According to r2SCAN ΔSCF on r2SCAN+rVV10 geometries, an S atom (in C2H5S; bonded to C, and to 3 Ru of the surface) of the adsorbed product of the step EtSH → SEt* + H* (EtSH dissociates at a bond to H) on adsorbate-free Ru (0001) facet (surface coverage 0.99 nm⁻²) (remark: its lab check passed, but had no case like this; the product may have lower forms) has a S 2p3/2 core-level binding energy relative to EF (calibrated against one experimental peak) of 162.79 eV.
At the PBEsol ΔSCF on r2SCAN+rVV10 geometries level, an S atom (in CH3S; bonded to C, and to 2 Ru of the surface) of reacted MeSH (split into CH3S (on Ru) and H (on Ru)) on clean RuAl(110) slab (surface coverage 1.00 nm⁻²) (remark: its lab check passed, but had no case like this; other products may be lower) shows a S 2p3/2 core-level binding energy relative to EF (calibrated against one experimental peak) of 162.44 eV.
At the PBEsol ΔSCF on r2SCAN+rVV10 geometries level, an S atom (in CH3O3S; bonded to 3 O and C) of reacted MeSO3H (split into CH3O3S (on Mo) and H (on O)) on half-monolayer (2×1) phase of O in triply coordinated sites on Mo(110) (surface coverage 0.89 nm⁻²) (remark: its lab check passed, but had no case like this; other products may be lower) shows a S 2p3/2 core-level binding energy relative to EF (calibrated against one experimental peak) of 168.30 eV.
At the r2SCAN ΔSCF on r2SCAN+rVV10 geometries level, an S atom (bonded to 3 O and C) of intact adsorbed MeSO3H on adsorbate-free Cu (111) facet (surface coverage 1.14 nm⁻²) (remark: its lab check passed, but had no case like this) shows a S 2p3/2 core-level binding energy relative to EF (calibrated against one experimental peak) of 168.60 eV.